| Crystal | Space group | Case | Method | Remark | Result |
|---|---|---|---|---|---|
| InNbO4 | Pnc2 | - | DFT (r2SCAN) | - | centre of the most intense infrared absorption band 510 cm-1; IIR of the strongest band 1478 km/mol; combined IR intensity of all vibrational modes 7485 km/mol; frequency of the highest polar LO mode 809 cm-1 |
| Sr2BiZrO6 | P21/c | - | DFT (r2SCAN) | has imaginary modes | lowest phonon frequency ω_min (imaginary shown as negative) -433 cm-1 |
| BaNi(SO4)2 | C2/m | - | r2SCAN+U and HSE06 | - | optical dielectric constant 2.64; ionic dielectric constant 5.18; index of refraction 1.62; optical anisotropy Δn 0.042; sub-bandgap reflectance 0.057; electronic polarizability 13.8 Å³ per formula unit |
| chalcopyrite In0.5Ga0.5P | I-42d, no. 122 | hole carriers | HSE06 + SOC | - | maximum S²σ/τ at 300 K for abs(S) ≥ 100 μV/K 13 ×10¹⁰ W/(m K² s) |
| bromine nitrate (NO3Br) | P212121, no. 19 | - | r2SCAN and r2SCAN+rVV10 | - | largest linear electro-optic coefficient 0.30 pm/V; (n³r)_max 2.24 pm/V; largest n³r divided by the dielectric constant along the field 0.86 pm/V |
| Sb2F7 | P21/m | - | r2SCAN+rVV10 | - | calculated band-gap energy 4.5 eV |
| KAu(SO4)2 | C2/c, no. 15 | hole carriers | HSE06 + SOC | The holes are so heavy that they may hop rather than move in bands, which the calculation assumes | 300 K Seebeck coefficient when doped to 1e+18 carriers per cubic centimeter 730 uV/K; 300 K Seebeck coefficient when doped to 1e+19 carriers per cubic centimeter 531 uV/K; 300 K Seebeck coefficient when doped to 1e+20 carriers per cubic centimeter 334 uV/K; 300 K Seebeck coefficient when doped to 1e+21 carriers per cubic centimeter 144 uV/K |
| ordered ZrSb0.5P0.5 | P63/mmc, no. 194 | hole carriers | HSE06 + SOC | - | 900 K Seebeck coefficient when doped to 1e+18 carriers per cubic centimeter -22 uV/K; 900 K Seebeck coefficient when doped to 1e+19 carriers per cubic centimeter -22 uV/K; 900 K Seebeck coefficient when doped to 1e+20 carriers per cubic centimeter -19 uV/K; 900 K Seebeck coefficient when doped to 1e+21 carriers per cubic centimeter 15 uV/K |
| Cu2ZrSe2S | C2/m, no. 12 | hole carriers | r2SCAN + SOC | The undoped crystal's own electrons and holes change the coefficient by 10 μV/K or more up to 10¹⁸ per cm³ at 600 K and up to 10¹⁹ at 900 K, and the second set's often at heavier doping and lower temperature too. Those values, of which some even have their sign reversed, hang on the gap, and on giving electrons and holes the same relaxation time. r2SCAN usually makes a gap too narrow. HSE06 gives these bands a gap of 1.15 eV | 300 K Seebeck coefficient when doped to 1e+18 carriers per cubic centimeter 488 uV/K; 300 K Seebeck coefficient when doped to 1e+19 carriers per cubic centimeter 295 uV/K; 300 K Seebeck coefficient when doped to 1e+20 carriers per cubic centimeter 141 uV/K; 300 K Seebeck coefficient when doped to 1e+21 carriers per cubic centimeter 70 uV/K |
| Sc3AsO7 | C2221, no. 20 | - | DFT (r2SCAN) | - | frequency of the highest polar LO mode 873 cm-1 |
| BaAg2SiSeS3 | P1, no. 1 | - | DFT (r2SCAN) | signs depend on the cell's orientation | Pockels coefficient r43 3.57 pm/V; Pockels coefficient r53 3.28 pm/V; Pockels coefficient r11 -2.49 pm/V; Pockels coefficient r22 -1.82 pm/V; Pockels coefficient r62 1.76 pm/V; Pockels coefficient r32 1.47 pm/V |
| matlockite-type BaIF | P4/nmm | at 300 K | r2SCAN+rVV10 | - | cubic force at classical thermal amplitudes (% of harmonic) 20; percentage share of four-phonon interactions in the scattering of heat-conducting phonons 15; coherences' conductivity κC as a percentage of total lattice thermal conductivity 5 |
| La15GdO24 | C2, no. 5 | - | DFT (r2SCAN) | - | specific heat at constant volume at 298 K 0.329 J g⁻¹ K⁻¹ |
| MgZrIrIn | F-43m, no. 216 | - | DFT (r2SCAN) | - | largest linear electro-optic coefficient 1.05 pm/V; (n³r)_max 84.3 pm/V; largest n³r divided by the dielectric constant along the field 2.37 pm/V; index of refraction 4.311 |
| AgCd2GaS4 | I-42m | - | r2SCAN + SOC | - | intrinsic conductivity per unit relaxation time (σ/τ) at T = 900 K 0.0012 ×10¹⁸ per Ω m s |
| rock-salt thorium monoarsenide | - | - | DFT (r2SCAN) | - | superconducting energy gap 0.036 meV; London magnetic penetration depth 44 nm; coherence length ξ 2600 nm; electronic heat capacity coefficient renormalised by electron-phonon coupling 5.0 mJ/(K² mol of formula units); total DOS at the Fermi level (both spins) 0.75 per eV per atom; plasma frequency 5.4 eV |